At the DD-PBE0 on HSE06 geometries level, a defect pair of a Si monovacancy and Sn at the Ge position in zinc-blende SiGe (an ordered alloy, charge 0, spin 1, about C3v symmetry, nucleus: Sn with 3 Si at 2.69 to 2.70 Å, part of the defect, 3.12 Å from the atom with the most spin) (remark: the ground state is unsure; probably depends on the cell's size; the isotropic part lacks core polarization) shows an isotropic component of the tin-119 hyperfine tensor of 145 MHz and an anisotropic ¹¹⁹Sn hyperfine coupling constant b (A∥ = a + 2b) of 2.45 MHz.
At the r²SCAN on HSE06 geometries level, Li on Zn's site next to Sn on Ga's site in InGaZnO4 (P2/m) (Ga and Zn ordered in rows, charge +1, spin 1/2, about C1 symmetry, nucleus: Sn with 5 O at 1.96 to 2.08 Å, part of the defect, 4.14 Å from the atom with the most spin) (remark: the isotropic part lacks core polarization) shows an isotropic component of the tin-119 hyperfine tensor of 13.6 MHz and an anisotropic ¹¹⁹Sn hyperfine coupling constant b (A∥ = a + 2b) of -0.36 MHz.
At the HSE06 level, Nb on Hf's site next to Sn on Hf's site in monoclinic HfO2 (P21/c) (charge -2, spin 1/2, about C1 symmetry, nucleus: Sn with 3 O at 2.15 to 2.25 Å, part of the defect, 3.22 Å from the atom with the most spin) (remark: the isotropic part lacks core polarization) shows an isotropic component of the tin-119 hyperfine tensor of 200 MHz and an anisotropic ¹¹⁹Sn hyperfine coupling constant b (A∥ = a + 2b) of -1.70 MHz.
According to DD-PBE0 on HSE06 geometries, Ni at the Sn position in rutile SnO$_{2}$ (P4$_{2}$/mnm, no. 136) (charge -1, spin 3/2, about D2h symmetry, nucleus: Sn with 6 O at 2.04 to 2.09 Å, 3.15 Å from the atom with the most spin, mean of 2 alike) (remark: the ground state is unsure; the isotropic part lacks core polarization) has an isotropic component of the tin-119 hyperfine tensor of 54.4 MHz and an anisotropic ¹¹⁹Sn hyperfine coupling constant b (A∥ = a + 2b) of -0.90 MHz.